Computed values

With LAK on r²SCAN geometries, we obtain for a Zn atom (bonded to 4 O at 1.91 to 2.25 Å) in a-InGaZnO4 (cooling rate 270 K/ps) (quenched, defect-free, sample ID 7) (remark: such values missed their lab check; a learned potential made the glass) a ⁶⁷Zn quadrupole coupling constant (C_Q) of -28.3 MHz. With LAK on r²SCAN geometries, we obtain for a Zn atom (bonded to 4 O at 1.94 to 2.05 Å) in amorphous oxide with a metal composition of In:Ga:Zn = 1:1:2 (quenched, defect-free, sample ID 4) (remark: such values missed their lab check; a learned potential made the glass) a ⁶⁷Zn quadrupole coupling constant (C_Q) of 18.8 MHz. Calculations on a Zn atom (bonded to 4 O; 3.84 Å from the defect) at an O vacancy (charge 0; the missing O was bonded to 2 In and 2 Zn; nearest metals Zn at 1.6 Å, In at 2.0 Å, Zn at 2.2 Å, In at 2.6 Å and Zn at 2.7 Å) in amorphous In-Zn-O with In:Zn = 1:3 with r2SCAN meta-GGA (remark: such values missed their lab check; a learned potential made the glass; it may ionize in a larger cell) yield a ⁶⁷Zn quadrupole coupling constant (C_Q) of 15.0 MHz and an EFG tensor asymmetry of 0.42.